Computed values

(001)-oriented tetragonal Sr-Zn compound Sr$_{4}$Zn surface (#87), 8.0 Å film / GGA-PBEsol / surface energy 0.54 J/m2
tetragonal Mg-Ta-Ir compound MgTaIr$_{2}$ (#123), neutral point defect $\mathrm{Mg_{Ir}}$, 32-atom cell / GGA-PBEsol / density of states within about 0.4 eV of the Fermi level 0.572 states/eV per atom
orthorhombic zirconium tin telluride (ZrSnTe$_{4}$) (#36), two-dimensional (2D) nanosheet, 2 layers / r2SCAN+D3(BJ) / electron affinity 4.08 eV
trigonal GST147, point defect $\mathrm{Co_{Ge}}$, 1 in 4 / PBEsol+DMFT / largest lasting moment of a d shell in the paramagnet 1.722 μB / largest instantaneous moment of a d shell 1.852 μB